DFT results

CH2N(CH)CH2CH2N(ads) on CoSi2(110) with Co/Si termination / rev-vdW-DF2 (remark: this method missed its lab check) / formation energy w.r.t. CH4(g) + NH3(g) + H2(g): 3.66 eV
interstitial O in non-crystalline In2O3, site hosting a peroxide (O–O) dimer at q = 0, O neighbours In at 2.17, 2.46, 2.46 Å and O neighbours In at 2.12, 2.22 Å, n-type limit with EF at the CBM, O chemical potential from ½O2 / HSE06 (relaxed in HSE06) (remark: a learned potential made the glass; not checked against measurements, and a related check on crystals missed; one site in one model; may include the glass's own relaxation) / E^f (q = -1): 0.41 eV / E^f (q = -2): -0.60 eV
interstitial H near the interfaces of the Si(001)/SiO2/HfO2 stack, 0.5 Å into the amorphous SiO2 from interface 4, the lower (001) face of Si against SiO2, bonded to 1 O at charge +1, bonded to 1 Si at charge -1, Fermi level at the VBM of Si, against H2 molecules / HISS (remark: one site in one model; its rebonding leaves an atom further out short of a bond; not checked against measurements) / defect formation energy E_f for q = 0: 1.61 eV
vacant O site near the interface of the ZrO2/SiO2 stack on the (001) face of Si, 0.4 Å into the amorphous SiO2 from interface 3, the second interface of SiO2 with ZrO2, at a site bonded to 1 Si + 2 Zr, Fermi level at the VBM of Si, against O2 molecules / HISS (remark: one site in one model; not converged with the cell's size; not checked against measurements) / defect formation energy E_f for q = +1: 6.72 eV
SiH2I adsorbed on silicon-terminated PtSi(011) (lattice axes b < a < c) with a precoverage of 5.1 F per nm², lateral cell area: 1.58 nm² / r2SCAN+rVV10//rev-vdW-DF2 (remark: the same calculation in rev-vdW-DF2 missed its lab check on clean surfaces) / formation energy w.r.t. SiH4(g) + HI(g) + H2(g): -1.27 eV / weakening of adsorption relative to the clean surface (positive if weaker): 0.72 eV
near-interfacial H_i defect in an a-HfO2/a-In2O3 stack, 0.9 Å inside a-In2O3 from interface 1, coordinated by 1 O (q = +1) or 1 In (q = -1), EF = EV of a-In2O3, H2 molecule reference / HISS (remark: one site in one model; its depth differs with its charge; not checked against measurements) / defect formation energy E_f for q = -1: 4.21 eV
CH2NH2(ads) on NiAl(100) with Al termination / r2SCAN+rVV10//rev-vdW-DF2 (remark: the same calculation in rev-vdW-DF2 missed its lab check) / formation energy w.r.t. CH4(g) + NH3(g) + H2(g): -0.51 eV
vacant As site near the interface of Al2O3 with As-terminated In0.5Ga0.5As(001), 6.8 Å into the In0.5Ga0.5As from interface 1, the upper As-terminated (001) face of In0.5Ga0.5As against Al2O3, at a site bonded to 2 Ga + 2 In, Fermi level at the VBM of In0.5Ga0.5As, against grey As / HSE06 (remark: one site in one model; not checked against measurements) / defect formation energy E_f for q = +3: 2.58 eV / defect formation energy E_f for q = +2: 2.65 eV / defect formation energy E_f for q = +1: 2.10 eV / defect formation energy E_f for q = 0: 2.86 eV / defect formation energy E_f for q = -1: 3.54 eV
interstitial O near the interfaces of the Si(001)/SiO2/Hf0.5Zr0.5O2 stack, 4.6 Å into the amorphous Hf0.5Zr0.5O2 from interface 3, the second interface of SiO2 with Hf0.5Zr0.5O2, bonded to 1 Hf + 2 Zr at charge -2, Fermi level at the VBM of Si, against O2 molecules / HISS (remark: one site in one model; not converged with the cell's size; not checked against measurements) / defect formation energy E_f for q = -2: -2.46 eV
SiHCl2 adsorbed on Si-terminated Mo3Si(110) precovered with 5.9 I per nm², 1.35 nm² cell / r2SCAN+rVV10//rev-vdW-DF2 (remark: the same calculation in rev-vdW-DF2 missed its lab check on clean surfaces; an adsorbed state may be short-lived) / formation energy w.r.t. HCl(g) + SiH4(g) + H2(g): -0.83 eV / weakening of adsorption relative to the clean surface (positive if weaker): 2.07 eV
V_O near the a-La2O3/a-HfO2 interface, d = 2.2 Å from interface 2 into a-HfO2, local coordination 4 × Hf, EF = EV (a-La2O3), μ ref. O2 molecule / HSE06 (remark: one site in one model; not checked against measurements) / defect formation energy E_f for q = +1: 3.02 eV / defect formation energy E_f for q = 0: 6.25 eV / defect formation energy E_f for q = -1: 10.33 eV / defect formation energy E_f for q = -2: 14.40 eV
Al(CH3) on RhAl(110), Al/Rh-terminated, precovered with Al(CH3) at 6.9 nm⁻², lateral cell area: 1.01 nm² / optB88-vdW//rev-vdW-DF2 (remark: the same calculation in rev-vdW-DF2 missed its lab check on clean surfaces) / E_form (ref. Al(s), CH4(g), H2(g)): -0.04 eV / weakening of adsorption relative to the clean surface (positive if weaker): 1.00 eV
CH3CH2O adsorbed on Ru(0001) precovered with 2.9 tmm per nm², 1.02 nm² cell, tmm: trimethylenemethane / rev-vdW-DF2 (remark: this method missed its lab check on clean surfaces) / formation energy w.r.t. CH4(g) + H2O(g) + H2(g): 1.35 eV / weakening of adsorption relative to the clean surface (positive if weaker): 0.64 eV
an O vacancy in amorphous In-Ga-Sn oxide (In:Ga:Sn = 4:1:1), mean over 4 sites with 3 In around the O site, Fermi level at the conduction band minimum, against ½O2 / HSE06 (remark: a learned potential made the glass; not checked against measurements; some of its traps are shallow in r2SCAN, and may ionise in a larger cell) / E^f (q = 0): 3.40 eV
oxygen vacancy near the interface of silicon (110) with SiO2, in a-SiO2 2.6 Å from interface 2, at a site bound to 2 Si, Fermi energy at the Si valence-band edge, against the isolated O2 molecule / HISS (remark: one site in one model; its rebonding leaves an atom further out short of a bond; not checked against measurements) / defect formation energy E_f for q = +2: 5.96 eV
C interstitial near the nitrided SiO2/4H-SiC interface on the polar faces, 1.2 Å into the amorphous SiO2 from interface 1, the Si face, (0001), of 4H-SiC against nitrided SiO2, bonded to 1 C + 1 H at charge +2, bonded to 1 C + 1 H + 2 Si at charge -2, Fermi level at the VBM of 4H-SiC, against graphite / r2SCAN (remark: one site in one model; the defect moves or rebonds away from this site; not converged with the cell's size; not checked against measurements) / defect formation energy E_f for q = +2: -0.29 eV
SiBr2I adsorbed on the (110) facet of tetragonal-phase MoSi2 terminated by molybdenum and silicon / r2SCAN+rVV10//rev-vdW-DF2 (remark: the same calculation in rev-vdW-DF2 missed its lab check) / ΔEf [HBr(g)/SiH4(g)/HI(g)/H2(g) reference]: -4.69 eV
Al(CH3CH(CH2)CH3)3Br adsorbed on Al-terminated D023-ZrAl3(110) / r2SCAN+rVV10//rev-vdW-DF2 (remark: the same calculation in rev-vdW-DF2 missed its lab check) / formation energy taking Al(s), HBr(g), CH4(g) and H2(g) as the reference states: 5.72 eV
CCHCHCHCC adsorbed on Ir(100) / r2SCAN+rVV10//rev-vdW-DF2 (remark: the same calculation in rev-vdW-DF2 missed its lab check) / E_form using CH4 gas and H2 gas as references: 6.04 eV
RuF2(ads) on RuAl(110) with Al/Ru termination / optB88-vdW//rev-vdW-DF2 (remark: the same calculation in rev-vdW-DF2 missed its lab check) / E_form (ref. Ru(s), HF(g), H2(g)): -0.58 eV
substitutional Si on an Hf site near the amorphous HfO2/amorphous InGa3Zn2O8 interface, 0.8 Å into the amorphous HfO2 from interface 2, at a site bonded to 6 O, Fermi level at the VBM of amorphous InGa3Zn2O8, against Si and hcp Hf / r2SCAN (remark: one site in one model; not checked against measurements) / defect formation energy E_f for q = 0: 3.25 eV
SiH3SiHSiH3 adsorbed on Si-terminated MnP-type RhSi(011) (axes b < a < c) precovered with 4.4 PF3 per nm², lateral cell area: 1.58 nm² / RPBE//rev-vdW-DF2 (remark: the same calculation in rev-vdW-DF2 missed its lab check on clean surfaces; an adsorbed state may be short-lived) / E_form using SiH4 gas and H2 gas as references: 1.92 eV
SiHN(CH2CH(CH3)(O))(CH3)2 adsorbed on Ni(111) / rev-vdW-DF2 (remark: this method missed its lab check) / formation energy with gas-phase CH4, H2O, NH3, SiH4 and H2 molecules as reference: 2.30 eV
fluorine substituting for oxygen in amorphous gallium zinc oxide with Ga:Zn = 5:1, O site originally coordinated by three Ga at 1.79, 1.88 and 1.91 Å, Fermi level at the CBM, relative to ½F2 and ½O2 / DD-PBE0 (remark: a learned potential made the glass; not checked against measurements; one site in one model; it settled at another place or with other bonds) / E^f (q = +1): 1.02 eV
SiH2CH3 adsorbed on the Si-terminated (10-12) face of NbSi2 after preadsorption of 3.9 N(CH3)2 species per nm², lateral cell area: 1.53 nm² / r2SCAN+rVV10//rev-vdW-DF2 (remark: the same calculation in rev-vdW-DF2 missed its lab check on clean surfaces; the surface itself rearranges) / formation energy w.r.t. CH4(g) + SiH4(g) + H2(g): -0.44 eV / weakening of adsorption relative to the clean surface (positive if weaker): 0.44 eV
CH3CHI adsorbed on Cl-precovered Mo(110) with 8.9 Cl atoms per nm², lateral cell area: 1.12 nm² / rev-vdW-DF2 (remark: this method missed its lab check on clean surfaces; the layer rearranges into a higher form than its reference, and a lower one may exist) / formation energy w.r.t. CH4(g) + HI(g) + H2(g): 2.54 eV
one H₂O impurity, intact or dissociated to a hydroxyl pair, in a-In-Ga-O (In:Ga = 1:5), at a site beside a void where it rests at charge 0 as two hydroxyls, with O bonded to Ga at 1.97 Å, Ga at 2.12 Å, and O bonded to Ga at 1.93 Å, In at 2.17 Å, Fermi level at the conduction band minimum, against water vapour / HISS (remark: a learned potential made the glass; not checked against measurements, and a related check on crystals missed; without dispersion; one site in one model) / E^f (q = 0): -0.95 eV
interstitial O in non-crystalline InGaZnO4, at a site where it rests at charge 0 as a peroxide ion, with O bonded to Ga at 2.05 Å, and O bonded to In at 2.15 Å, In at 2.21 Å, In at 2.65 Å, Fermi level at the conduction band minimum, against ½O2 / HISS (remark: a learned potential made the glass; not checked against measurements, and a related check on crystals missed; one site in one model; includes a lasting rearrangement of the glass) / E^f (q = -2): -1.59 eV
near-interfacial O_i defect in an a-Al2O3/a-SiO2 stack, 5.5 Å into the amorphous SiO2 from interface 1, bonded to 2 Si at charge +1, bonded to 2 Si at charge -2, Fermi level at the VBM of amorphous Al2O3, against O2 molecules / HISS (remark: one site in one model; includes a wider rearrangement of the stack; the defect moves or rebonds away from this site; not converged with the cell's size; its depth differs with its charge; not checked against measurements) / defect formation energy E_f for q = -2: 5.39 eV
Pt(111) with adsorbed CHNCH / rev-vdW-DF2 (remark: this method missed its lab check) / formation energy w.r.t. CH4(g) + NH3(g) + H2(g): 2.95 eV
O interstitial near the Al2O3/GaN(0001) interface, 2.2 Å into the GaN from interface 1, the Ga face, (0001), of GaN against Al2O3, bonded to 4 Ga at charge +2, bonded to 3 Ga at charge -2, Fermi level at the VBM of GaN, against O2 molecules / r2SCAN (remark: one site in one model; not converged with the cell's size; not checked against measurements) / defect formation energy E_f for q = -2: 5.21 eV
near-interfacial O_i defect in an a-Al2O3/a-In3GaZn2O8 stack, 2.3 Å into the amorphous Al2O3 from interface 1, bonded to 2 O at charge +2, bonded to 1 Al + 1 In + 1 Zn at charge -2, Fermi level at the VBM of amorphous In3GaZn2O8, against O2 molecules / HISS (remark: one site in one model; not converged with the cell's size; its depth differs with its charge; not checked against measurements) / defect formation energy E_f for q = +2: -1.07 eV